{"formula": "Pd2P", "sg": "Fm-3m", "xc": "r²SCAN", "resistivity at 300 K [μΩ cm]": 22.9}
{"formula": "BaPt2Zn3", "sg": "P6/mmm", "xc": "r²SCAN", "resistivity at 300 K [μΩ cm]": 18.0}
{"formula": "InNb4C2P", "sg": "P-6m2", "xc": "r²SCAN", "resistivity at 300 K [μΩ cm]": 30.1}
{"formula": "MoV", "sg": "Pm-3m", "case": "superlattice with a 1 + 1 repeat", "xc": "GGA-PBEsol", "remark": "doubtful: two programs disagree under PBEsol", "resistivity at 300 K [μΩ cm]": 5.1}
{"formula": "AlCuMg", "sg": "Imma", "xc": "GGA-PBEsol", "resistivity at 300 K [μΩ cm]": 6.9}
{"formula": "ordered Ta1.5Nb0.5Mo", "sg": "P4/mmm", "xc": "r²SCAN", "resistivity at 300 K [μΩ cm]": 13.7}
{"formula": "Zr2Mg", "sg": "I4/mmm", "case": "on the lattice of Zr2Cd", "xc": "r²SCAN", "resistivity at 300 K [μΩ cm]": 53.2}
{"formula": "ZrY2LaO", "sg": "P4/mmm", "xc": "GGA-PBEsol", "resistivity at 300 K [μΩ cm]": 45.3}
{"formula": "Al2CuCo", "sg": "Pmc21", "xc": "r²SCAN", "resistivity at 300 K [μΩ cm]": 17.2}
{"formula": "ZnCuBa2", "sg": "R3m", "xc": "r²SCAN", "resistivity at 300 K [μΩ cm]": 46.3}
{"formula": "Sn2Co", "sg": "I4/mcm", "xc": "GGA-PBEsol", "resistivity at 300 K [μΩ cm]": 13.1}
{"formula": "PtPd2Zn", "sg": "Pmmm", "case": "on the lattice of PtPd2Al", "xc": "GGA-PBEsol", "resistivity at 300 K [μΩ cm]": 13.5}
{"formula": "Ti2ZrScP2", "sg": "I4mm", "xc": "GGA-PBEsol", "resistivity at 300 K [μΩ cm]": 29.8}
{"formula": "δ-YH2", "sg": "Fm-3m", "xc": "GGA-PBEsol", "resistivity at 300 K [μΩ cm]": 12.8}
{"formula": "GaNb2C", "sg": "R-3m", "xc": "r²SCAN", "resistivity at 300 K [μΩ cm]": 33.4}
{"formula": "Ru2GeSn", "sg": "P4/mmm", "xc": "r²SCAN", "resistivity at 300 K [μΩ cm]": 10.4}
{"formula": "VZr3N4", "sg": "Pmm2", "xc": "GGA-PBEsol", "resistivity at 300 K [μΩ cm]": 40.8}
{"formula": "PdCaSi", "sg": "P4/nmm", "xc": "r²SCAN", "resistivity at 300 K [μΩ cm]": 32.1}
{"formula": "Ta2Hf2CN3", "sg": "P3m1", "case": "keeping the Hf2Zr2CN3 lattice", "xc": "GGA-PBEsol", "resistivity at 300 K [μΩ cm]": 59.4}
{"formula": "Al2RhRu2Ti", "sg": "Cmmm", "xc": "GGA-PBEsol", "resistivity at 300 K [μΩ cm]": 8.3}
{"formula": "MoW2Ta2", "sg": "I4mm", "xc": "r²SCAN", "resistivity at 300 K [μΩ cm]": 4.8}
{"formula": "RuPt2AgAl2", "sg": "P-4m2", "xc": "GGA-PBEsol", "resistivity at 300 K [μΩ cm]": 30.3}
{"formula": "Al2RhRu3Ti2", "sg": "I-4m2", "xc": "GGA-PBEsol", "resistivity at 300 K [μΩ cm]": 17.3}
{"formula": "NbIrCo2", "sg": "P4/mmm", "case": "+1.6% biaxial strain in the (110) plane, other dimensions held", "xc": "r²SCAN", "resistivity at 300 K [μΩ cm]": 12.1}
{"formula": "Sc3IrGa5", "sg": "P-62m", "xc": "GGA-PBEsol", "resistivity at 300 K [μΩ cm]": 26.7}
{"formula": "CuLaAl", "sg": "P4/nmm", "xc": "GGA-PBEsol", "resistivity at 300 K [μΩ cm]": 44.7}
{"formula": "AlTi3N2", "sg": "P63/mmc", "case": "keeping the Ti3GaN2 lattice", "xc": "r²SCAN", "resistivity at 300 K [μΩ cm]": 54.5}
{"formula": "ZnNb4C2P", "sg": "P-6m2", "xc": "r²SCAN", "resistivity at 300 K [μΩ cm]": 32.4}
{"formula": "BaAl2AgGe", "sg": "I4mm", "xc": "r²SCAN", "resistivity at 300 K [μΩ cm]": 23.0}
{"formula": "Cu3CaSi", "sg": "I4mm", "case": "keeping the CaPt3Si lattice", "xc": "GGA-PBEsol", "resistivity at 300 K [μΩ cm]": 22.0}
{"formula": "Mo3Ta2Nb", "sg": "Amm2", "case": "keeping the NbW2Mo3 lattice", "xc": "GGA-PBEsol", "resistivity at 300 K [μΩ cm]": 5.1}
{"formula": "NiZrSi2", "sg": "P4/nmm", "xc": "r²SCAN", "resistivity at 300 K [μΩ cm]": 25.5}